Formula; Case; Theory; Remark; Result
one F atom on free-standing monolayer h-BN with a six-atom hole (one ring); at its landing site; r2SCAN+rVV10; -; "distance from the sheet's mid-plane 0.12 Å; Bader charge of F -0.82 e; magnetic moment in the PAW sphere of F 0.05 μB; shortest distance from the guest F to the sheet's B 1.34 Å; largest displacement of an atom of the sheet 0.32 Å; net spin moment 1 μB"
polar orthorhombic (Pca21) Hf0.5Zr0.5O2 with Sc on 3.12% of the cation sites and F on 1.56% of the anion sites; stress-free, one quasi-random Zr16Hf15ScO63F cell, lowest unconstrained path found for polarization reversal in 32 formula units; HSE06 on r2SCAN+rVV10 geometries; -; calculated band gap (at the transition state) 5.72 eV
electron-impact ion-pair formation from the gas-phase NbF5–tetrahydrofuran adduct, giving NbF5⁻ and the THF radical cation with the electron scattered; thf: tetrahydrofuran; B2GP-PLYP-D3(BJ)//ωB97X-D3(BJ); not checked against measurements; thermochemical threshold energy at 0 K 8.72 eV
bare rutile SnO2(110); ordered monolayer of the phosphonic acid C10H6F17O3P (R-PO(OH)2 → RPO3H* + H*, R = 1H,1H,2H,2H-perfluorodecyl, H* on a surface anion); BEEF-vdW on rev-vdW-DF2 geometries; "this kind of calculation missed its lab check; sensitive to the slab's thickness; at one density or more, a proton has passed between the heads, so the equation gives their average form; at one density or more, protons moved, so the layer isn't quite the equation's product"; packing density with the lowest energy per molecule (out of 1.86, 2.33 and 3.11) 2.33 molecules/nm²
reaction Ir(CH2CHCHCH2)(Cp)* → Ir(CH2CHCCH2)(Cp)* + H* on Ir(111) precovered with 5.6 NH per nm²; A = 1.61 nm²; harmonic transition-state theory on r2SCAN+rVV10//rev-vdW-DF2; "the same calculation in rev-vdW-DF2 missed its lab check on clean surfaces' barriers; the layer rearranges into a lower form than its reference; the layer has a lower arrangement that the search missed; counts from the reactant's rearranged layer; the top may be too high, as its layer is in a higher form than the reactant's; the search may have missed a lower arrangement of the layer; may be too fast, as any rise to the separated fragments isn't counted"; "log10 of the forward rate constant in s⁻¹ (200 °C) 3.6; log10 of the forward rate constant in s⁻¹ (300 °C) 5.1; log10 of the forward rate constant in s⁻¹ (400 °C) 6.2"
hydroxylated MgO(111), with 13.1 bridging OH per nm²; band of the symmetric C-H stretch of CH3 bonded to N (one mode per cell) at the reacting site after the step O-H* + Hf(NMe2)4 → O-Hf(NMe2)3* + HNMe2, 0.9 nm² cell; DFT-PBEsol; "not checked against measurements; the product may have lower forms"; infrared intensity (per cell, field normal to the surface) 44 km/mol
an N vacancy with added 2 H near the interface of Al2O3 on GaN(0001); 1.5 Å into the GaN from interface 1, the Ga face, (0001), of GaN against Al2O3; DFT-HSE06; "one site in one model; the defect moves or rebonds away from this site; includes a wider rearrangement of the stack; the passivant doesn't stay bonded at the defect; its depth differs with its charge; not checked against measurements"; "binding energy (positive if bound) relative to 2 separate atoms of interstitial H 5.1 Å into the GaN (Fermi level at the VBM of GaN) 0.49 eV; binding energy (positive if bound) relative to 2 separate atoms of interstitial H 5.1 Å into the GaN (Fermi level at mid-gap of GaN) 0.90 eV"
α-Al2O3; Ga-Cu pair (Ga_Al–Cu_i), charge +3, spin 1, about C1 symmetry, nucleus: Cu with 6 O at 1.90 to 1.92 Å and 1 Al at 2.28 Å, part of the defect and with the most spin; r2SCAN on HSE06 geometries; -; net spin on the atom (in its Voronoi cell) 0.945 electrons